Simulation summary

Within r2SCAN+rVV10, the (112) facet of scheelite-type LiBiF4 is found to have an E_surf of 0.57 J m-2.